First-principles data

Compound & Symmetry & System & Functional & Heat of formation [eV atom⁻¹] \\
\hline
rhombohedral Hg$_4$Mg$_3$Se$_7$ & R3m & R3m site ordering, fraction of unlike pairs = 29% & r²SCAN & -0.76 \\